DFT results

rutile GeO2 (space group P42/mnm), +2% uniaxial strain along [110] by PET-OMat-S (machine-learned potential) -> energy relative to the unstrained cell 4.024 meV/atom, uniaxial stress, positive in tension 6.383 GPa
Cl4 Cs1 K1 Pd1 (space group No. 47), (001) plane strained biaxially by +3%, remaining dimensions unchanged by PBEsol -> energy relative to the unstrained cell 4.944 meV/atom, mean in-plane stress, positive in tension 0.752 GPa
InSb-IV (space group No. 63), +2.4% strain along [001], no Poisson relaxation by r2SCAN-L (remark: doubtful) -> energy relative to the unstrained cell 1.416 meV/atom
Co2 Cu1 Nb3 (space group No. 164), -1% axial strain in the [11-20] direction by MACE-MPA-0 (machine-learned potential) -> energy relative to the unstrained cell 0.559 meV/atom, uniaxial stress, positive in tension -1.133 GPa
tetragonal scheelite BiVO4 (space group I41/a), +1% uniaxial strain along [001] by r2SCAN+D3(BJ) -> energy relative to the unstrained cell 0.502 meV/atom, uniaxial stress, positive in tension 1.272 GPa
Pb6CdSTe6 (space group R3m), -1.5% biaxial strain in the (0001) plane by PBEsol -> energy relative to the unstrained cell 2.896 meV/atom, mean in-plane stress, positive in tension -1.003 GPa
Ge1 Si2 (space group No. 164), -1.5% biaxial strain parallel to (0001) by Tersoff (force field) -> energy relative to the unstrained cell 6.171 meV/atom, mean in-plane stress, positive in tension -3.220 GPa
zircon-type HfSiO4, +1.5% strain along [001], no Poisson relaxation by SevenNet-l3i5 (machine-learned potential) -> energy relative to the unstrained cell 3.391 meV/atom, uniaxial stress, positive in tension 6.500 GPa